Calculated properties

Crystal & Symmetry & Case & Functional & Remark & Result \\
\hline
orthorhombic Si2N2O & Cmc21 & pair made of carbon incorporated on the nitrogen sublattice and carbon incorporated on the nitrogen sublattice, charge 0, spin 1, about C1 symmetry, nucleus: Si with 1 O at 1.62 Å, 2 N at 1.72 to 1.73 Å and 1 C at 1.80 Å, 4.15 Å from the atom with the most spin & r²SCAN on HSE06 geometries & - & net spin on the atom (in its Voronoi cell) 0.011 electrons \\
Si-I & - & pair made of an iron interstitial and a gold substitutional, charge -1, spin 2, about Cs symmetry, nucleus: Si with 3 Si at 2.34 to 2.39 Å, 1 Au at 2.44 Å and 1 Fe at 2.63 Å, 2.63 Å from the atom with the most spin, mean of 2 alike & PBEsol on HSE06 geometries & the ground state is unsure; another electronic state than HSE06's; not a gapped ground state in this method & net spin on the atom (in its Voronoi cell) 0.127 electrons \\
4H-SiC & - & pair made of boron incorporated on the carbon sublattice and arsenic incorporated on the silicon sublattice, 4H polytype, charge +1, spin 1/2, on the quasi-cubic site of C and the quasi-cubic site of Si, about C1 symmetry, nucleus: Si with 3 C at 1.87 to 1.91 Å and 1 B at 1.98 Å, 1.98 Å from the atom with the most spin & HSE06 & probably depends on the cell's size & net spin on the atom (in its Voronoi cell) 0.054 electrons; net p spin on the atom (in its PAW sphere) 0.031 electrons; net d spin on the atom (in its PAW sphere) 0.012 electrons \\
orthorhombic HfO2 & Pca21 & pair made of magnesium incorporated on the hafnium sublattice and lanthanum incorporated on the hafnium sublattice, charge 0, spin 1/2, about C1 symmetry, nucleus: Hf with 7 O at 2.03 to 2.26 Å, 2.11 Å from the atom with the most spin & DD-PBE0 on HSE06 geometries & the electron may be partly the host's own & net spin on the atom (in its Voronoi cell) -0.015 electrons \\
wurtzite AlN & - & strontium incorporated on the aluminum sublattice, charge +2, spin 3/2, about Cs symmetry, nucleus: Sr with 5 N at 2.26 to 2.93 Å, part of the defect, 2.3 Å from the atom with the most spin & DD-PBE0 on HSE06 geometries & the ground state is unsure & net spin on the atom (in its Voronoi cell) 0.150 electrons \\
cubic BN & F-43m & chromium incorporated on the boron sublattice, charge -1, spin 2, about Cs symmetry, nucleus: B with 4 N at 1.50 to 1.59 Å, 2.59 Å from the atom with the most spin & HSE06 & - & net spin on the atom (in its Voronoi cell) 0.013 electrons; net s spin on the atom (in its PAW sphere) 0.002 electrons; net p spin on the atom (in its PAW sphere) 0.005 electrons \\
HfZrO4 & Pc & pair made of fluorine incorporated on the oxygen sublattice and carbon incorporated on the oxygen sublattice, polar orthorhombic phase, Hf and Zr in alternate (001) planes, charge -2, spin 1/2, on the O site with 1 Hf and 2 Zr at a mean 2.11 Å and the O site with 2 Hf and 2 Zr at a mean 2.19 Å, about C1 symmetry, nucleus: Zr with 6 O at 2.11 to 2.43 Å and 1 F at 2.14 Å, with the most spin & DD-PBE0 on HSE06 geometries & - & net spin on the atom (in its Voronoi cell) 0.409 electrons \\
hexagonal La2O3 & P-3m1 & Cr on La's site, charge -1, spin 2, about C1 symmetry, nucleus: La with 7 O at 2.34 to 2.80 Å, 4.03 Å from the atom with the most spin & PBEsol on HSE06 geometries & - & net spin on the atom (in its Voronoi cell) 0.009 electrons \\
antiferrodistortive SrTiO3 & - & silver incorporated on the titanium sublattice, charge 0, spin 1/2, about C1 symmetry, nucleus: Ag with 6 O at 1.97 to 2.11 Å, part of the defect and with the most spin & HSE06 & this charge is never the stable one; some of the distortion may be the host's own & net spin on the atom (in its Voronoi cell) 0.370 electrons; net s spin on the atom (in its PAW sphere) -0.003 electrons; net p spin on the atom (in its PAW sphere) -0.006 electrons; net d spin on the atom (in its PAW sphere) 0.386 electrons \\
β-Si3N4 & - & technetium incorporated on the silicon sublattice, charge -2, spin 1/2, about C1 symmetry, nucleus: Si with 4 N at 1.65 to 1.77 Å, 3.06 Å from the atom with the most spin & HSE06 & - & net spin on the atom (in its Voronoi cell) 0.015 electrons; net s spin on the atom (in its PAW sphere) 0.004 electrons; net p spin on the atom (in its PAW sphere) 0.004 electrons; net d spin on the atom (in its PAW sphere) 0.003 electrons \\
monoclinic Ga2O3 & - & palladium incorporated on the gallium sublattice, charge 0, spin 1/2, on the Ga site with 6 O at a mean 2.00 Å, about C1 symmetry, nucleus: O with 3 Ga at 1.88 to 2.13 Å and 1 Pd at 2.00 Å, 2.0 Å from the atom with the most spin & r²SCAN on HSE06 geometries & - & net spin on the atom (in its Voronoi cell) 0.007 electrons \\
zincblende GaP & F-43m & pair made of a hydrogen interstitial and a gallium vacancy, charge -1, spin 1/2, about Cs symmetry, nucleus: P with 3 Ga at 2.32 to 2.34 Å, 3.67 Å from the atom with the most spin, mean of 2 alike & PBEsol on HSE06 geometries & - & net spin on the atom (in its Voronoi cell) 0.062 electrons \\
zinc-blende InP & F-43m & vacancy of In next to interstitial H, charge -1, spin 1/2, about Cs symmetry, nucleus: In with 4 P at 2.54 to 2.57 Å, 2.56 Å from the atom with the most spin, mean of 2 alike & DD-PBE0 on HSE06 geometries & - & net spin on the atom (in its Voronoi cell) 0.005 electrons \\
diamond-cubic Ge & - & bismuth–vacancy pair, at the measured lattice, charge -2, spin 1/2, about Cs symmetry, nucleus: Bi with 4 Ge at 2.73 to 3.20 Å, part of the defect, 3.29 Å from the atom with the most spin & DD-PBE0 on HSE06 geometries & probably depends on the cell's size; sensitive to the k-mesh & net spin on the atom (in its Voronoi cell) 0.006 electrons \\
monoclinic ZrO2 & P21/c & tellurium incorporated on the oxygen sublattice, charge -1, spin 1/2, on the O site with 3 Zr at a mean 2.09 Å, about C1 symmetry, nucleus: Zr with 7 O at 2.04 to 2.30 Å, 3.07 Å from the atom with the most spin & HSE06 & - & net spin on the atom (in its Voronoi cell) 0.173 electrons; net s spin on the atom (in its PAW sphere) 0.009 electrons; net p spin on the atom (in its PAW sphere) 0.001 electrons; net d spin on the atom (in its PAW sphere) 0.121 electrons; net f spin on the atom (in its PAW sphere) 0.001 electrons \\
zincblende GaAs & F-43m & gold incorporated on the gallium sublattice, charge +1, spin 3/2, about C3v symmetry, nucleus: As with 3 Ga at 2.46 to 2.47 Å and 1 Au at 2.53 Å, 2.53 Å from the atom with the most spin & r²SCAN on HSE06 geometries & the ground state is unsure & net spin on the atom (in its Voronoi cell) 0.329 electrons \\
rutile SnO2 & P42/mnm & Ca on Sn's site, charge -1, spin 1/2, about Cs symmetry, nucleus: Sn with 6 O at 1.96 to 2.14 Å, 2.14 Å from the atom with the most spin & DD-PBE0 on HSE06 geometries & - & net spin on the atom (in its Voronoi cell) -0.006 electrons \\
wurtzite GaN & - & pair made of iron incorporated on the gallium sublattice and fluorine incorporated on the nitrogen sublattice, charge +1, spin 2, about Cs symmetry, nucleus: Fe with 3 N at 1.94 to 1.95 Å, part of the defect and with the most spin & HSE06 & - & net spin on the atom (in its Voronoi cell) 3.639 electrons; net s spin on the atom (in its PAW sphere) 0.017 electrons; net p spin on the atom (in its PAW sphere) 0.063 electrons; net d spin on the atom (in its PAW sphere) 3.478 electrons \\
tetragonal HfSiO4 & I41/amd & pair made of a silicon vacancy and phosphorus incorporated on the silicon sublattice, charge 0, spin 1/2, about C1 symmetry, nucleus: P with 4 O at 1.54 to 1.55 Å, part of the defect, 4.4 Å from the atom with the most spin & HSE06 & - & net spin on the atom (in its Voronoi cell) 0.000 electrons \\
cubic Y2O3 & Ia-3 & pair made of an yttrium vacancy and nitrogen incorporated on the oxygen sublattice, charge 0, spin 1, on the Y site with 6 O at a mean 2.28 Å, about C1 symmetry, nucleus: Y with 6 O at 2.18 to 2.63 Å, 3.42 Å from the atom with the most spin, mean of 2 alike & PBEsol on HSE06 geometries & - & net spin on the atom (in its Voronoi cell) 0.011 electrons \\
zinc-blende SiGe & F-43m & Hg on Si's site, an ordered alloy, charge -1, spin 1/2, about Cs symmetry, nucleus: Si with 4 Ge at 2.38 to 2.41 Å, 6.2 Å from the atom with the most spin & r²SCAN on HSE06 geometries & sensitive to the k-mesh & net spin on the atom (in its Voronoi cell) 0.022 electrons \\
α-quartz SiO2 & P3221 & pair made of an oxygen vacancy and sulfur incorporated on the oxygen sublattice, charge -1, spin 1/2, about C1 symmetry, nucleus: Si with 3 O at 1.62 to 1.63 Å and 1 S at 2.07 Å, 3.59 Å from the atom with the most spin & HSE06 & a lower, rearranged state exists & net spin on the atom (in its Voronoi cell) 0.009 electrons; net s spin on the atom (in its PAW sphere) 0.002 electrons; net p spin on the atom (in its PAW sphere) 0.003 electrons; net d spin on the atom (in its PAW sphere) 0.001 electrons \\
bixbyite In2O3 & Ia-3 & C on O's site next to F on O's site, charge 0, spin 1/2, about C1 symmetry, nucleus: In with 4 O at 2.11 to 2.23 Å and 1 C at 2.17 Å, 2.17 Å from the atom with the most spin & DD-PBE0 on HSE06 geometries & this charge is never the stable one & net spin on the atom (in its Voronoi cell) 0.018 electrons \\
cubic diamond (C) & - & pair made of a boron substitutional and an aluminum substitutional, charge -1, spin 1/2, about C3v symmetry, nucleus: C with 4 C at 1.52 to 1.55 Å, 2.28 Å from the atom with the most spin, mean of 3 alike & r²SCAN on HSE06 geometries & - & net spin on the atom (in its Voronoi cell) 0.040 electrons \\